First-principles data

Formula, Space group, Case, Theory, Remark, Result
gas-phase ion-pair process e⁻ + WF5(NCO) → WF5⁺ + NCO⁻ + e⁻, -, -, PBE0-D3(BJ)//ωB97X-D3(BJ), not checked against measurements, thermochemical threshold E_th(0 K) 9.38 eV
"Cl-covered Pt(110) at a coverage of 13.8 Cl atoms/nm², starting from the clean surface", -, "reaction HCl(g) → Cl(surface) + 1/2 H2(g), 0.87 nm² cell", RPBE//r2SCAN+rVV10, "r2SCAN+rVV10 missed its lab check; a rebuilt layer, which a real surface needn't reach; its electronic state is in doubt; r2SCAN+rVV10's magnetism here may be an artefact", "avg. reaction energy, zero to current coverage 0.09 eV"
Al(C2H5)3Cl* → Al(C2H5)3* + Cl* on Al/Sc-terminated Al3Sc(111), -, -, harmonic transition-state theory on optB88-vdW//rev-vdW-DF2, "the same calculation in rev-vdW-DF2 missed its lab check on barriers; the barrier may be too low, as DFT didn't follow the whole path", "log10 of the rate constant of the forward reaction in s⁻¹ at 200 °C 10.4; log10 of the rate constant of the forward reaction in s⁻¹ at 300 °C 10.7; log10 of the rate constant of the forward reaction in s⁻¹ at 400 °C 10.9; 300 °C reverse rate constant per site at unit coverages, log10(k/s⁻¹) 7.5"
tetragonal HfNi2Si2, I4/mmm, -, PBEsol + Boltzmann transport, the same calculation in r2SCAN missed its lab check, phonon-limited electrical resistivity along a at 373 K 19.6 micro-ohm cm; ρ_ph along the c axis at 373 K 10.9 micro-ohm cm; orientationally averaged phonon-limited resistivity at 373 K 15.5 micro-ohm cm
ZnTe (zinc telluride), -, point defect W_i, r2SCAN+rVV10, -, QTAIM charge of the W atom with the defect in the +3 charge state 0.84 e; QTAIM charge of the W atom with the defect in the +2 charge state 0.66 e; QTAIM charge of the W atom with the defect in the +1 charge state 0.49 e; QTAIM charge of the W atom with the defect in the 0 charge state 0.32 e
zinc-blende InP, F-43m, "vacancy of In, charge -3, atom: In with 4 P at 2.52 to 2.60 Å, 4.0 Å from the defect", PBEsol ΔSCF on r2SCAN geometries, "such values missed their lab check, which had only other elements; one k-point can split like atoms by about 0.3 eV", In 3d core-level shift relative to the perfect crystal -0.81 eV
reaction Ta(N(CH3)2)2(NH)* + H* → Ta(N(CH3)2)(NH)* + HN(CH3)2* on N-terminated ε-TaN(10-11), -, -, harmonic transition-state theory on RPBE//rev-vdW-DF2, "the saddle is only one stage's, and another may be higher; DFT didn't follow the whole path", "base-10 logarithm of the per-site forward rate constant in s⁻¹ at 200 °C and unit coverages -11.7; base-10 logarithm of the per-site forward rate constant in s⁻¹ at 300 °C and unit coverages -7.2; base-10 logarithm of the per-site forward rate constant in s⁻¹ at 400 °C and unit coverages -4.1; 300 °C reverse rate constant per site at unit coverages, log10(k/s⁻¹) 4.3"
amorphous InGaZnO4 (cooled at 3 K/ps), -, "In atom (neighbours O at 2.03, 2.11 and 2.18 Å; H at 1.77 Å; nearest metal In at 3.06 Å; 1.77 Å from the defect) at an O vacancy holding one H (charge 0; as H on metal; the missing O was bonded to 3 In; nearest metals In at 2.1 Å, In at 2.1 Å, In at 2.2 Å, Zn at 2.9 Å and Ga at 3.5 Å)", LAK on r2SCAN geometries, a learned potential made the glass; it may ionize in a larger cell; this form is never the stable one in HSE06, atomic s spin population ρ_s in the PAW sphere 0.012 electrons; p-orbital spin population in the atom's PAW sphere 0.026 electrons; d spin density integrated over the atom's PAW sphere 0.010 electrons